DFT results

MnPtSeS3, 2D form by HSEsol (remark: doubtful) → VBM depth below vacuum 6.5 eV
alumina (Al2O3) [P3121], (0001) surface, 11.0 Å thick film by PET-OMAD-S (machine-learned potential) → γ_surf 1.5 J m⁻²; vs lab value: Al2O3 (phase not stated): mean surface energy = 0.905 J/m² (polycrystal)
Mo2WS3Te3, 2D form by Stillinger-Weber (force field) (remark: doubtful: the cell and its end members may not have kept one structure) → mixing energy relative to isostructural MoSTe and WSTe sheets -0.006 meV per atom
vanadium disulfide (VS2) [P-3m1], 2D form, 2-layer stack by PBE+D3(BJ) → mean nearest-neighbour distance 2.332 Å, z_max − z_min of the atomic positions 8.604 Å, mean interlayer distance 5.643 Å
ordered Sn0.25Si0.25Ge0.5 [P3m1] by DFT-PBEsol → mean atomic volume 25 Å^3/atom
Cd5ZnSe6 [R3], Al substituting for Cd (site 2 of 3), 1 in 10 by AM05 → substitutional energy 0.6 eV
FeGe2 [I4/mcm], (101) surface, 3.7 Å film by DFT-PBEsol (remark: not the ground state) → γ_surf 1.3 J m⁻²
tantalum pentoxide (Ta2O5) [Cmmm], (110) surface, 3.7 Å thick film by DFT-PBE → VBM depth below vacuum 6.8 eV
boron antimonide (BSb) [F-43m], (110) surface, 9.2 Å thick film by vdW-DF-cx (remark: doubtful: it includes the strain energy of another functional's geometry) → γ_surf 1.5 J m⁻²
alpha-lead fluoride(010) surface, 3.9 Å thick film by DFT (r2SCAN) → VBM depth below vacuum 7.1 eV
HfZrSe2Te2 [P2/m], antimony incorporated on the tellurium sublattice, 12.5% Sb-doped by PBE+D3(BJ) → average DOS within approximately ±0.4 eV of the Fermi level 0.292 states/eV per atom
Zn3S2Se [P3m1], neutral vacancy on the zinc sublattice (next to 4 S), periodic cell with 24 atoms by DFT-PBEsol → average outward breathing displacement of the defect's nearest neighbours -0.047 Å, max. displacement of host atoms 0.097 Å
tetragonal barium peroxide(001) surface, 13.8 Å thick film by HSE06@PBE → calculated band gap Eg 4.1 eV
chalcopyrite copper gallium diselenide(110) surface, 3.9 Å thick film by DFT (LDA) → EA 3.9 eV; vs lab value: CuGaSe2 (I-42d): electron affinity = 4 eV
beta′-AgCd(110) surface, 9.4 Å thick film by DFT-PBEsol → average DOS within approximately ±0.2 eV of the Fermi level 0.319 states/eV per atom
SnGe2N4 [R3m], aluminum incorporated on the germanium sublattice (4-fold site), sublattice concentration 1/8 by DFT-PBEsol → total spin magnetic moment of the cell 0.998 μB, largest single-site spin moment (m_max) 0.070 μB